Calculated properties

YAG (yttrium aluminium garnet) (Ia-3d, #230), K_Y by HSE06 → zero-phonon line energy E_ZPL for capture of an electron by the defect with charge -1 4.87 eV, reorganisation energy λ for electron capture by a centre of charge -1 1.26 eV, mean phonon energy Eph for capture of an electron by the -1 charge state 67 meV, lower bound to the Huang-Rhys S factor for electron capture at a centre in charge state -1 18.9, classical CC-diagram barrier to nonradiative electron trapping by a defect of charge -1 2.58 eV, emission maximum assuming radiative electron capture by a center of charge -1 3.61 eV
α-Al2O3 (R-3c), C on O's site next to C on O's site, in its lowest form at each charge by HSE06 (remark: not checked against measurements) → formation energy relative to the unstrained crystal at -1.5% hydrostatic volume strain, charge +2, Fermi energy at the valence band edge 269 meV, formation energy relative to the unstrained crystal at +1.5% hydrostatic volume strain, charge +2, Fermi energy at the valence band edge -271 meV, formation energy at -2% (001) biaxial strain relative to the unstrained crystal, charge state +2, Fermi level at the valence band maximum 738 meV, formation energy at +2% (001) biaxial strain relative to the unstrained crystal, charge state +2, Fermi level at the valence band maximum -362 meV, formation energy at -1% strain under [100] uniaxial stress relative to the unstrained crystal, charge state +2, energetically most favourable orientation, Fermi level at the valence band maximum 117 meV, formation energy at +1% strain under [100] uniaxial stress relative to the unstrained crystal, charge state +2, energetically most favourable orientation, Fermi level at the valence band maximum -88 meV
ferroelectric lithium metatantalate, P_Ta by G0W0@r2SCAN + r2SCAN relaxation energies (remark: the carriers may be the host's own; a charge may not be stable; the host's gap is unsure; the carriers probably lie mostly on the host's atoms; not converged with the cell's size; not checked against measurements) → trap level Et − Ev (+2/+4) 1.65 eV
single B atom inserted into amorphous Ru50Ta50, in one cell, at the highest saddle of the easiest endless path, with nearby atoms Ru 2.02, Ru 2.09, Ta 2.24, Ta 2.26, Ta 2.28, Ta 2.74, Ta 2.84 Å away, without zero-point energy by RPBE on rescaled r2SCAN geometries (remark: not checked against measurements; a learned potential made the glass) → permeation activation energy of boron per atom, relative to α-rhombohedral B 0.32 eV, diffusion energy barrier 1.56 eV
vacancy of Sn beside an adatom of H in free-standing monolayer 1T-SnS2 by rev-vdW-DF2 → stable charge state at midgap Fermi level 1 e
orthorhombic antipolar ZrO2 (space group No. 61, Pbca) containing lutetium on 6.25% of its cation sites and charge-balancing oxygen vacancies on 1.56% of its O sites, clamped to the polar phase's (111) plane at +2% biaxial strain, in its own lowest orientation, one quasi-random Zr30Lu2O63 cell by r²SCAN (remark: not checked against measurements) → shortest lattice parameter of the pseudocubic cell 5.107 angstrom, length of the middle pseudocubic axis 5.163 angstrom, longest pseudocubic lattice parameter 5.313 angstrom
IrF6* → IrF5* + F* on Al/Ir-terminated IrAl(110) with 6.8 preadsorbed CH3 per nm², 1.02 nm² cell by r2SCAN+rVV10//rev-vdW-DF2 (remark: the same calculation in rev-vdW-DF2 missed its lab check on clean surfaces' barriers; the saddle has no imaginary mode on a rigid slab; it binds differently on the clean surface) → ΔEa,app (covered − clean), with gas-phase reference states 0.27 eV
the reaction NH3* + F* → NH2* + HF* on Co/Si-terminated CoSi2(110) by harmonic transition-state theory on r2SCAN+rVV10//rev-vdW-DF2 (remark: the same calculation in rev-vdW-DF2 missed its lab check on barriers) → 200 °C forward rate constant per site at unit coverages, log10(k/s⁻¹) -2.3, 300 °C forward rate constant per site at unit coverages, log10(k/s⁻¹) 0.4, 400 °C forward rate constant per site at unit coverages, log10(k/s⁻¹) 2.2, log10 of the reverse rate constant in s⁻¹ at 300 °C, per site at unit coverages 7.7
Zr segregant at the N-terminated Ru(0001)/TiN(111) coincidence interface, most stable site, one solute atom per 1.01 nm², matched at 16:13 surface cells, rotated by 13.9°, TiN strained by 0.3% and 0.3% by r²SCAN (remark: an idealized interface, with no sites tried inside the TiN) → closest Zr-N separation at the solute atom 2.18 angstrom, closest Zr-Ru separation at the solute atom 2.71 angstrom, Bader charge on the Zr solute atom 1.85 e, V_Voronoi of the Zr solute 13.1 Å^3
BN (F-43m), interstitial H next to interstitial H, charge +1, spin 1/2, about C3v symmetry, nucleus: N with 4 B at 1.56 to 1.61 Å and 1 H at 1.68 Å, 1.68 Å from the atom with the most spin, mean of 3 alike by HSE06 (remark: this charge is never the stable one) → Np↑ − Np↓ in the atom's PAW sphere 0.045 electrons
N2H4 adsorbed on GaN(0001), with NH2 on three in four of the top Ga atoms and NH3 on the rest, coverage 0.95 per nm², intact by RPBE-D3//r2SCAN+rVV10 (remark: not checked against measurements; the slab has an unscreened polarization field) → binding energy to the surface (negative if bound) -0.34 eV
one Li atom on free-standing pristine monolayer 1H-WSe2, at 6% biaxial tension, at the transition state for passing through by r2SCAN+rVV10 → distance from the sheet's mid-plane 0.41 angstrom, Bader partial charge of lithium 0.82 e, Li magnetic moment (Hirshfeld) 0.03 Bohr magnetons, total magnetic moment 1 Bohr magnetons, distance of closest approach between Li and Se atoms 2.36 angstrom, distance of closest approach between Li and W atoms 2.39 angstrom
Y,H-codoped monoclinic HfO2 (P21/c) with Y on 3.12% of cation sites and H on 1.56% of anion sites, stress-free, one quasi-random Hf31YO63H cell by r2SCAN+rVV10 → effective number of nearest neighbors of H 2.9, mean H bond length 2.115 angstrom
bare (0001)-oriented Ru, band of the W-C stretch of C bonded to O and W (2 modes per cell) at the reacting site after the step W(CO)6 → W(CO)5* + CO*, 1.0 nm² cell by r2SCAN+rVV10 (remark: the product may have lower forms) → mean bond length ⟨r⟩ of the stretching bonds 2.050 angstrom, longitudinal Cartesian force constant between the bonded atoms 7.5 eV/Å², relative weight of the specified vibration in the band 41 %
surface reaction NiCl2_ad → NiCl_ad + Cl_ad on Si-terminated NiSi2(111) in the presence of 7.8 coadsorbed H per nm², 1.15 nm² cell by r2SCAN+rVV10//rev-vdW-DF2 (remark: the same calculation in rev-vdW-DF2 missed its lab check on clean surfaces' barriers; an adsorbed state may be short-lived; the layer rearranges into a higher form than its reference, and a lower one may exist) → Ea of the reverse step, with the products adsorbed apart as the reference 0.79 eV
ZB indium monophosphide, Nb_In, net spin 0 μB at charge +2 and 1 μB at charge +1 by HSE06 + one-dimensional multiphonon theory (remark: other routes probably dominate; such values missed their lab check badly, and real capture can be far faster) → hole trapping cross-section at 300 K, direct multiphonon mechanism, trap charge +1 before capture 6.4e-20 cm², hole trapping cross-section at 150 K, direct multiphonon mechanism, trap charge +1 before capture 3.2e-20 cm², hole trapping cross-section at 450 K, direct multiphonon mechanism, trap charge +1 before capture 7.8e-20 cm², direct multiphonon hole capture coefficient at 300 K for the defect in charge state +1 9e-13 cm³/s, apparent activation energy Eσ for hole capture at charge +1, from the cross-section near 300 K 0.02 eV